First-principles data

O_i in a-In2O3, avg. over sites / HSE06 (relaxed in HSE06) (remark: a learned potential made the glass; not checked against measurements; it may sooner change its charge at most sites; a lower hop is often missed) / lowest single-hop barrier (charge 0, the O-O bond passes to another pair of O) 1.36 eV
gas-phase dissociation WCl5(NMe3) → WCl5 + NMe3 / B2GP-PLYP-D3(BJ)//ωB97X-D3(BJ) (remark: not checked against measurements) / bond dissociation energy (BDE) at 0 K 1.22 eV
acid hydrolysis of the Ge–O bond in the GeO2 cluster model Ge(OH)3-OGe(OH)3 by aqueous H3O⁺, explicit solvation by 6 further H2O, 1 mol dm⁻³ etchant, by an associative mechanism / PBE0-D3(BJ)/SMD//B3LYP-D4 (remark: this method missed its lab check; the change with temperature is unreliable; probably too high, as the hydronium must stay beside the bond) / common logarithm of the transition-state theory (TST) rate per bond per second in 1 molar etchant at 80 °C 4.8 / common logarithm of the transition-state theory (TST) rate per bond per second in 1 molar etchant at 160 °C 4.0
non-crystalline Ga2O3, O atom (bonded to 3 Ga; 2.69 Å from the defect) (the higher in coupling of 2 such) at an O vacancy holding one H (charge +1; as H on metal; the missing O was bonded to 3 Ga; nearest metals Ga at 2.0 Å, Ga at 2.0 Å, Ga at 2.2 Å, Ga at 3.1 Å and Ga at 3.3 Å) / LAK on r2SCAN geometries (remark: such values missed their lab check; a learned potential made the glass) / ¹⁷O quadrupolar coupling constant C_Q 5.81 MHz
Ti2AlC (space group P63/mmc), Bi migration by the vacancy mechanism, on Al's site, paired with a vacancy of Al / r²SCAN (remark: not checked against measurements; activation energies built on it missed their lab check) / E_m in the (001) plane 0.91 eV / highest transition-state energy among the impurity hops, referenced to the ground-state impurity–vacancy complex 0.74 eV
GeTe (space group R3m), polar rhombohedral structure, in uniaxial strain normal to (10-10), lateral lattice held / r²SCAN (remark: not checked against measurements; the functionals may not fail in the same way) / uniaxial-strain ideal strength σ_ideal at the first Cauchy stress maximum 1.98 GPa / engineering strain corresponding to the ideal tensile strength 3.0 % / ratio of theoretical strength to longitudinal modulus 0.025
Sn_Zn point defect close to the interface of amorphous Al2O3 on amorphous InGaZn4O7, a-InGaZn4O7 side, 3.7 Å from interface 2, site with 5 O nearest neighbors / HSE06 (remark: one site in one model) / total spin moment in charge state +2 0.00 μB / shortest bond length of the Sn atom, to O, charge state +2 1.983 Å / q_IAO(Sn), charge state +2 1.73 e
hydroxylated (101) face of α-cristobalite SiO2 with 4.9 OH nm⁻² present as single silanols, band of the rock of CH2 bonded to two C (the higher in wavenumber of 2 such; one mode per cell) at the reacting site after the step Ru(chd)(CO)3 → Ru(chd)(CO)2* + CO (chd = 1,3-cyclohexadiene), cell covering 1.6 square nanometres / r2SCAN+rVV10 (remark: the product may have lower forms) / fraction of the band's vibrational character from the assigned motion 68 %